{"formula": "rhombohedral B4CCl6O", "sg": "R3m", "case": "+1.5% [0001]/[11-20] shear strain", "xc": "HSE06+D3", "remark": "doubtful: two programs disagree under rVV10", "m_e* [m_0]": 2.54}
{"formula": "cubic Ir2MnZn", "sg": "Fm-3m", "xc": "DFT-r2SCAN", "remark": "not the ground state", "calculated band-gap energy [eV]": 0.00}
{"formula": "monoclinic Li3Nb2S11", "sg": "C2/c", "xc": "DFT-PBEsol", "orientationally averaged effective hole mass (harmonic average) [m_0]": 1.361, "arithmetic mean of the Voigt and Reuss shear moduli [GPa]": 6.12, "polycrystalline Young's modulus (Hill) [GPa]": 15.71, "Poisson's ratio from the Hill-averaged bulk and shear moduli": 0.283, "longitudinal wave velocity of the polycrystalline aggregate [km/s]": 2.791}
{"formula": "cubic Co6MoTi", "sg": "Fm-3m", "xc": "DFT-r2SCAN", "average volume per atom [Å³ per atom]": 11.1}